Simulation summary

Calculations on intermetallic MgPd4Ag (C2/m) with DFT (r2SCAN) yield a principal EFG component V_zz at the Mg site of 0.71 ×10²¹ V/m², an electric field gradient asymmetry η at the magnesium nucleus of 0.48, a Mg quadrupolar coupling magnitude of 3.44 MHz, a highest NQR transition frequency for Mg of 0.990 MHz, a principal EFG component V_zz at the Ag site of 7.31 ×10²¹ V/m² and an electric field gradient asymmetry η at the silver nucleus of 0.21. Calculations on intermetallic Y4PdPt3 (Pmm2) with DFT (r2SCAN) yield a λ at the reflectance dip of 600 nm and a dip reflectivity R_dip of 42 %. Calculations on Y3IrAu2Zn3 (P-62m) with DFT (r2SCAN) yield an E_f of -0.7 eV/atom. With r2SCAN+rVV10, we obtain for tantalum dioxychloride (Cmcm) a calculated smallest same-k valence-to-conduction gap with SOC of 2.68 eV. With r2SCAN+rVV10, we obtain for C16H12CuN4O4 (C2/c) a volume of 10 Å3/atom. With DFT (r2SCAN), we obtain for Y2Pt6Si (yttrium platinum silicide) (C2/m) a shear modulus of elasticity of 58.7 GPa, a modulus of elasticity in tension of 159 GPa, a Poisson's ratio σ of 0.35, a volumetric mass density of 14.4 g/cm^3, an incompressibility K of 176 GPa and an elastic anisotropy (universal index) of 0.98. With r2SCAN+U, we obtain for NaAg2CeCl6 (sodium silver cerium chloride) (P21/c) an energy above the ground-state hull of 46 meV atom⁻¹ and a volumetric mass density of 3.83 g/cm^3. Calculations on Ta2PdSe2S4 (C2/m) with r2SCAN+rVV10 yield a spectral reflectance R(λ) at 450 nm of 33 %, a spectral reflectance R(λ) at 550 nm of 34 %, a spectral reflectance R(λ) at 633 nm of 33 % and a spectral reflectance R(λ) at 650 nm of 32 %.